Formula & System & Theory & Remark & Result \\
\hline
gas-phase reaction Ta(NEt2)5 + HF → TaF(NEt2)4 + HNEt2 & - & r2SCAN-D4//PBE0-D3(BJ) & not checked against measurements & reaction enthalpy at 298 K -130.8 kJ/mol \\
gas-phase protolysis Si(CH3)3(N(CH3)2) + HCl → SiCl(CH3)3 + HN(CH3)2 & - & ωB97M-V//ωB97X-D3(BJ) & - & reaction enthalpy at 298 K -55.1 kJ/mol; Gibbs energy of reaction at 100 °C and 1 bar -61.3 kJ/mol; Gibbs energy of reaction at 200 °C and 1 bar -63.2 kJ/mol; Gibbs energy of reaction at 300 °C and 1 bar -65.1 kJ/mol; Gibbs energy of reaction at 400 °C and 1 bar -66.9 kJ/mol \\
the gas-phase reaction SiBr2(CH3)2 → SiBr(CH3)2 + Br & - & RPBE//PBE0-D3(BJ) & not checked against measurements & reaction enthalpy at 298 K 357.7 kJ/mol \\
gas-phase protolysis Ti(N(CH3)2)4 + CH3OH → Ti(N(CH3)2)3(CH3O) + HN(CH3)2 & - & PW6B95-D3(BJ)//ωB97X-D3(BJ) & the same calculation in ωB97M-V missed its lab check on transition metals' reaction enthalpies & reaction enthalpy at 298 K -61.4 kJ/mol \\
gas-phase reaction Hf(CH3O)3Cp + Si(NH2)4 → Hf(NHSi(NH2)3)(CH3O)3 + CpH & second reactant: a molecular model of an amino group; surface modeled: silicon nitride & PBE0-D3(BJ)//ωB97X-D3(BJ) & not checked against measurements; the new group bends back onto the metal, which a surface may not allow & reaction enthalpy at 298 K 31.0 kJ/mol \\
gas-phase reaction Ir(hfac)(CO)2 → Ir(CF3)(CO)2 + CF3C(O)CHCO & hfac: hexafluoroacetylacetonate & CCSD(T)//PBE0-D3(BJ) & not checked against measurements & reaction enthalpy at 298 K 296.2 kJ/mol \\
insertion CuCl(g) + SiCl$_{2}$(g) → Cu(SiCl$_{3}$)(g) & - & PW6B95-D3(BJ)//ωB97X-D3(BJ) & the same calculation in ωB97M-V missed its lab check on transition metals' reaction enthalpies & reaction enthalpy at 298 K -182.2 kJ/mol \\
gas-phase reaction Pb(OEt)4 → PbH(OEt)3 + MeCHO & - & PBE0-D3(BJ) & not checked against measurements & reaction enthalpy at 298 K 51.1 kJ/mol; reaction entropy at 298 K and 1 bar 178 J/(mol K) \\
gas-phase reaction SiHCl3 + HF → SiFCl3 + H2 & - & PBE0-D3(BJ) & - & reaction enthalpy at 298 K -114.9 kJ/mol; reaction entropy at 298 K and 1 bar -26 J/(mol K) \\
gas-phase reaction MoO2Br2 + cyclo[CH2SiH2CH2SiH2] → MoO2(CH2SiH2CH2SiH2Br)Br & second reactant: a molecular model of a carbosilane ring of two Si; surface modeled: a low-k organosilicate & PBE0-D3(BJ)//ωB97X-D3(BJ) & not checked against measurements; the new group bends back onto the metal, which a surface may not allow & reaction enthalpy at 298 K -70.6 kJ/mol \\
oxidative addition Ru(CO)$_{3}$(g) + H$_{2}$(g) → RuH$_{2}$(CO)$_{3}$(g) & - & PBE0-D3(BJ)//ωB97X-D3(BJ) & the same calculation in ωB97M-V missed its lab check on transition metals' reaction enthalpies & reaction enthalpy at 298 K -122.8 kJ/mol \\
gas-phase reaction AlH2(NiPr2) → AlH2(NHiPr) + propene & - & r2SCAN-D4//PBE0-D3(BJ) & not checked against measurements & reaction enthalpy at 298 K 59.7 kJ/mol \\